Computed values

Calculations on Bi1 In1 Sc6 (space group P4/mmm) with r2SCAN meta-GGA yield a spontaneous magnetization of 0.33 T and a spin polarization at the Fermi level of 58 %.
Calculations on Ba3 La1 O6 Rh1 (space group R$\bar{3}$c) with r²SCAN shifted to the HSE06 gap yield a direct absorption edge (α = 1 μm⁻¹) of 3.62 eV, a calculated absorption threshold measured from the band-gap energy of 0.08 eV, a direct absorption edge (α = 10 μm⁻¹) of 5.16 eV, a direct-transition absorption coefficient α(589 nm) of 0.00 per μm and an ideal solar cell efficiency for a 0.5 μm thick absorber with direct absorption only of 0.7 %.
Calculations on Al12 Ir1 Mg16 (space group R3m) with r2SCAN meta-GGA yield an average atomic basin volume of magnesium from Bader analysis of 7.9 Å3, an average atomic basin volume of iridium from Bader analysis of 39.1 Å3 and an average atomic basin volume of aluminum from Bader analysis of 32.5 Å3.
Calculations on Ba5 Ca4 Sr4 (space group Cm) with r2SCAN meta-GGA yield a formation enthalpy of 0.0 eV per atom.